{"formula": "HgSe(1 0 0)", "sg": "Pmn21", "case": "15.8 Å film", "xc": "r²SCAN", "electron affinity [eV]": 4.80}
{"formula": "HBiSe2O6", "sg": "Cmc21", "case": "two-dimensional crystal, 3 layers", "xc": "HLE16", "remark": "doubtful", "electron affinity [eV]": 4.18}
{"formula": "IrSbP(0 1 0)", "sg": "P21/c", "case": "12.3 Å film", "xc": "sX-LDA", "electron affinity [eV]": 4.95}
{"formula": "Cu2LaF6(0 1 0)", "sg": "C2/m", "case": "8.1 Å film", "xc": "HISS", "electron affinity [eV]": 4.70}
{"formula": "Al4GaAsSb4(1 0 0)", "sg": "Imm2", "case": "8.6 Å film", "xc": "HSE06", "electron affinity [eV]": 3.93}
{"formula": "beta-PbO2(1 0 0)", "case": "5.0 Å film", "xc": "PBEsol", "electron affinity [eV]": 6.89}
{"formula": "TiZrHfS6", "case": "two-dimensional crystal", "xc": "PBEsol", "electron affinity [eV]": 5.59}
{"formula": "RbNaMgO2", "case": "(001) film, about 9 Å thick (on the ordered crystal's own axes), with Cs for the outermost Rb", "xc": "r²SCAN", "electron affinity [eV]": 1.20}